Simulation summary

Nb3Zr3C4 (P3m1, trigonal) (at p = 5 GPa) was studied in PBEsol, where its volume equals 13.8 Å³/atom.
BaFe2HfO6 (R32) was studied in r2SCAN, where its volume equals 12.1 Å³/atom.
Al2Cu3 (C2/m, monoclinic) ((001) biaxial strain, ε = +1.5%) was studied in PET-OMat-S (machine-learned potential), where its volume equals 13.1 Å³/atom.
Ga4In2PAs5 (Pm, monoclinic) was studied in PBE, where its volume equals 25.1 Å³/atom.
ordered Ga0.75Al0.25N (Cm, monoclinic) (under uniaxial strain of +2.4% in the [001] direction) was studied in PBEsol, where its volume equals 11.3 Å³/atom.
Within PBE, FePtPdNi (Pmmm) (-2.4% biaxial strain in the (010) plane) is found to have a volume of 13.4 Å³/atom.
Within rSCAN, Al3Pt2 (P-3m1, trigonal) (at p = 15 GPa) is found to have a volume of 14.8 Å³/atom.
WSi2C3 (Imm2, orthorhombic) was studied in PBE, where its volume equals 11.4 Å³/atom.
Within PBEsol, V3Ga3N8 (P-6, hexagonal) (under uniaxial strain of +1.5% in the [0001] direction) is found to have a volume of 12.9 Å³/atom.
Zr2Hf5C7 (I4/mmm, tetragonal) ((001) biaxial strain, ε = -2%) was studied in PBEsol, where its volume equals 12.0 Å³/atom.
Within r2SCAN, Nb6CN2 (P-3m1, trigonal) ((0001) biaxial strain, ε = -2%) is found to have a volume of 13.5 Å³/atom.
Within PET-OMat-S (machine-learned potential), AgO2 (Fd-3m) is found to have a volume of 15.8 Å³/atom.